First-principles data

Within PET-OMat-S (machine-learned potential), Al5Co2(0 0 1) (space group C2/m, No. 12) (film 11.9 angstroms in thickness) is found to have a surface energy of 1.09 J/m².

Within GGA-PBEsol, Al4NiRu(11-20) (space group R-3m, No. 166) (film 4.0 angstroms in thickness) is found to have a work function of 4.39 eV.

Within GGA-PBEsol, the (110) surface of CoFe (space group Pm-3m) (11.9 Å film) is found to have a surface energy of 2.62 J/m².

Within GGA-PBE, N substituting for O (next to 1 Ga) in Sc2InGaO6 (space group Cm) (1 in 18) (remark: doubtful) is found to have a substitution energy of 5.05 eV.